First-principles data

According to HSE06, ZrAu(101) surface (space group P4/mmm) (9.8 Å film) has a density of states within about 0.2 eV of the Fermi energy of 1.004 states/eV per atom. At the HISS level, Rh₂ZnB(110) surface (space group Cmcm) (11.2 Å film) shows a density of states within about 0.2 eV of the Fermi energy of 0.251 states/eV per atom. At the PBEsol level, Cu₇In₆(10-11) surface (space group R-3m) (4.4 Å film) shows a density of states within about 0.2 eV of the Fermi energy of 0.476 states/eV per atom. At the LDA level, a 2D form of Pd₂Te₂SeS (space group P3m1) (2 layers) shows a density of states within about 0.2 eV of the Fermi energy of 0.427 states/eV per atom. According to HSE06, the (100) surface of V8AlGe2 (space group C2/m) (10.8 Å film) has a density of states within about 0.2 eV of the Fermi energy of 0.411 states/eV per atom. According to r2SCAN, the (11-20) surface of MoRuGe (space group P-6m2) (6.3 Å film) has a density of states within about 0.2 eV of the Fermi energy of 0.759 states/eV per atom. According to PBEsol, ZrIrP (space group P-62m) has a density of states within about 0.2 eV of the Fermi energy of 0.703 states/eV per atom, a modulus of rigidity (Hill average) of 79.60 GPa, a VRH Young's modulus of 214.4 GPa, a C11 of 364.8 GPa, a C12 of 170.4 GPa and a C13 of 180.7 GPa. According to PBEsol, NiCuSb₂(11-20) surface (space group P-3m1) (6.1 Å film) has a density of states within about 0.2 eV of the Fermi energy of 0.546 states/eV per atom. At the PBEsol level, Ti₂NiAs(100) surface (space group P2₁/m) (9.3 Å film) shows a density of states within about 0.2 eV of the Fermi energy of 0.995 states/eV per atom. At the PBEsol level, Ru₃ZnSi₂(110) surface (space group P4/mmm) (8.2 Å film) shows a density of states within about 0.2 eV of the Fermi energy of 0.788 states/eV per atom. According to LDA, MgNiN(110) surface (space group P4/mmm) (13.2 Å film) has a density of states within about 0.2 eV of the Fermi energy of 0.620 states/eV per atom. At the PBEsol level, a (110)-oriented slab of MgZr₂Pt (about 12 Å thick, with Ca for the outermost Mg) shows a density of states within about 0.2 eV of the Fermi energy of 0.820 states/eV per atom. At the r2SCAN level, Pt₅Cu(100) surface (space group C2/m) (5.8 Å film) (remark: doubtful) shows a density of states within about 0.2 eV of the Fermi energy of 1.343 states/eV per atom. At the PBEsol level, a (0001)-oriented slab of Fe₂Co₂Ge (about 12 Å thick (on the ordered crystal's own axes), with Mn for the outermost Fe) shows a density of states within about 0.2 eV of the Fermi energy of 0.702 states/eV per atom, a spin polarisation of the electronic states near the Fermi level of -12.35 % and a maximum local spin moment of 3.543 μ_B. According to TM, PdAg₄Sn(100) surface (space group C2/m) (8.6 Å film) has a density of states within about 0.2 eV of the Fermi energy of 0.252 states/eV per atom. At the PBEsol level, SrRhAuGa₂(110) surface (space group P4/nmm) (8.7 Å film) (remark: doubtful) shows a density of states within about 0.2 eV of the Fermi energy of 0.443 states/eV per atom.